Computed values

the elementary step CH2NH2* → CHNH2* + H* on the Ni-terminated (100) surface of δ-Ni2Si (axes b < a < c) was studied in r2SCAN+rVV10//rev-vdW-DF2 (remark: the same calculation in rev-vdW-DF2 missed its lab check), where its activation barrier from the adsorbed reactant equals 0.79 eV.

I bound to the Al vacancy in tetragonal CuAl2 (I4/mcm) was studied in r2SCAN (remark: not checked against measurements; the small cell strains the interstitial, raising its energy), where its log10 of the vacancies per host atom needed to trap half of the I (100 °C) equals -42.8, its log10 of the vacancies per host atom needed to trap half of the I (400 °C) equals -23.6 and its log10 of the vacancies per host atom needed to trap half of the I (800 °C) equals -14.7.

Within r2SCAN on HSE06 geometries, Cu_i in alpha-quartz SiO2 (charge 0, spin 1/2, about C2 symmetry, nucleus: O with 2 Si at 1.61 to 1.62 Å, 3.01 Å from the atom with the most spin, mean of 2 alike) (remark: this charge is never the stable one; in a test radical the isotropic part was over 25% off the all-electron value) is found to have an isotropic ¹⁷O hyperfine coupling a of -7.69 MHz and an axial ¹⁷O hyperfine coupling b (A∥ = a + 2b) of -0.55 MHz.

Within r2SCAN, an O atom (bonded to 2 In and 1 Ga; 2.94 Å from the defect) at interstitial H (charge -1; as H on metal; nearest metals In at 1.9 Å, In at 2.0 Å, Zn at 2.8 Å, In at 2.9 Å and Ga at 3.2 Å) in amorphous phase of In-Ga-Zn-O with 1:4:1 cation stoichiometry (remark: such values missed their lab check; a learned potential made the glass; usually not the lowest form at this charge) is found to have a quadrupole coupling C_Q of ¹⁷O of 4.96 MHz and a field-gradient asymmetry η of 0.60.

Within LAK, orthorhombic Cs2Cu5Se4 (Cmcm) (geometry optimized at the r²SCAN level, axis convention a < c < b) is found to have a mean Fermi velocity of 2.83 ×10⁵ m/s.

The reaction O-H* + MoF6 → O-MoF5* + HF on TiN(111) capped by 1 ML O in the next-layer N positions, with one in three O bearing H (lateral cell area: 0.93 nm²) was studied in RPBE//r2SCAN+rVV10 (remark: r2SCAN+rVV10 missed its lab check on barriers), where its transition-state energy (relative to the separated reactants) equals 0.68 eV.

the first transition state in the aqueous cleavage of the Si-O bond of SiF3-OB(OH)3⁻ (a cluster model of borosilicate glass) by HF (3 further explicit waters, etchant at 1 mol/L, associative path; at this point: Si-F forms) was studied in ωB97M-V/SMD//B3LYP-D4, where its Si-O Wiberg bond order (bond to the leaving group) equals 0.83, its intrinsic atomic orbital charge on the central Si equals 2.08 e, its intrinsic atomic orbital charge on the leaving O equals -0.92 e and its Si-F Wiberg bond order (forming bond) equals 0.14.

Within LAK on r2SCAN geometries, an O atom (neighbours Ga at 1.94 Å (which has 5 O), In at 2.10 Å (4 O), In at 2.24 Å (6 O), In at 2.27 Å (6 O); 3.38 Å from the defect) at an O vacancy (charge +1; the missing O was bonded to 1 In and 2 Ga; nearest metals Ga at 1.7 Å, In at 1.9 Å, Ga at 2.5 Å, Ga at 3.3 Å and In at 3.4 Å) in amorphous In-Ga oxide (In:Ga = 1:1) (remark: not checked against measurements; a learned potential made the glass; this form is never the stable one in HSE06) is found to have an isotropic ¹⁷O hyperfine coupling of -24.1 MHz, a principal ¹⁷O hyperfine value (smallest in size) of -15.1 MHz, a principal ¹⁷O hyperfine value (middle in size) of -15.2 MHz and a principal ¹⁷O hyperfine value (largest in size) of -42.1 MHz.